We ran MS-B86bl on the (100) surface of InGa2N2As [Imm2] (6.9 Å film) and found that its workfunction is 4.21 eV.
When a slab cut parallel to the (001) plane of Y₅GeTe₄ (about 9 Å thick) is calculated with PBEsol, the DOS within ~0.2 eV of EF is 0.442 states/eV per atom.
We ran HSE12s on an ultrathin sheet of TiZr₃S₈ [R3̄m] (1 layer) and found that its theoretical E_gap is 1.58 eV.
When Cd4S3Se [Pmn21] is calculated with PBEsol, the cell volume per atom is 25.5 Å³ per atom.
We ran r2SCAN on a Ga_Al center in AlCuNiCo [F4̄3m] (1 in 8) and found that its a-axis length is 5.630 Å, its average nearest-neighbor distance at the 8-coordinate dopant site is 2.434 Å and its lattice volume change on a per-atom basis is 0.101 %.
We ran r2SCAN on a P_C center in W₂HfC₂ [R3̄m] (1 in 14) and found that its substitutional energy is 1.49 eV.
When a Sn_Te× center (site 2 of 2) in SnSTe [C2] (24-atom cell) is calculated with r2SCAN, the mean outward relaxation of the nearest neighbours around the defect is -0.035 Å and the largest host-atom relaxation distance is 0.697 Å.
When a V_B× center in Ag₂SbBS₄ [Pmn2₁] (32-atom cell) is calculated with r2SCAN, the theoretical largest energy gap near the Fermi level is 1.543 eV and the theoretical HOMO-LUMO energy gap ΔEHL is 0.000 eV.
We ran HSE06 on Sb substituting for Sn (next to 4 Ge) in Sn2Si4CGe5 [R3] (12.5% Sb) and found that its DOS within ~0.4 eV of EF is 0.157 states/eV per atom.
We ran MACE-MPA-0 (machine-learned potential) on the (112̄0) surface of NiCoMo [P3m1] (3.9 Å film) and found that its γ_surf is 2.25 J/m^2.
We ran HSE06 on Al3Ga3S6Te2Se [Cm] and found that its mixing enthalpy with respect to Cm AlGaS₂Se and Cm AlGaS₂Te is 0.688 meV/atom.
When AgNi₂IrO₆ [R3] is calculated with PBEsol (remark: doubtful), the bulk modulus is 159 GPa.
We ran PBEsol+DMFT on PdTeO₃ [C2/m] and found that its theoretical E_gap is 1.38 eV.
When FeMgRb₂H₆ [P3̄m1] is calculated with HSE06 (remark: doubtful), the me* is 1.10 m_0.
When an ultrathin sheet of NbZr₂Se₆ [C2/m] (2 layers) is calculated with LDA, the workfunction is 5.47 eV.
When a V_N× center (next to 4 Al) in Al₂GaN₃ [I4̄m2] (54-atom cell) is calculated with r2SCAN, the total spin magnetic moment of the cell is 1 Bohr magnetons and the highest spin moment of any atom is 0.028 Bohr magnetons.
We ran PBEsol on Al₂Rb₂Se₃S [P1] and found that its cell volume per atom is 30.2 Å³ per atom.
When Pt [P6₃/mmc] is calculated with vdW-DF, the DOS within ~0.4 eV of EF is 1.554 states/eV per atom.
When MgY2Sc [P4mm] is calculated with r2SCAN, the a-axis length is 3.613 Å and the lattice parameter c is 8.732 Å.
We ran HSE06 on a Zn_In center (site 2 of 5) in Al₂In₅P₇ [P1] (1 in 10) and found that its theoretical largest energy gap near the Fermi level is 1.974 eV and its theoretical HOMO-LUMO energy gap ΔEHL is 0.000 eV.
When the (110) surface of RbAlO2 [I-42d] (15.8 Å film) is calculated with WC (remark: doubtful: it includes the strain energy of another functional's geometry), the γ_surf is 1.31 J/m^2.
We ran SOGGA on a (110) film of Cs2NaTiCl6 (about 11 Å thick) and found that its magnetic moment is 0.10 μB/atom.
When the (010) surface of GaAgTe₂ [P2₁/c] (4.1 Å film) is calculated with HSE06, the γ_surf is 0.17 J/m^2.
When Y₂MgCa [P4/mmm] is calculated with HSE06, the theoretical E_gap is 0.00 eV.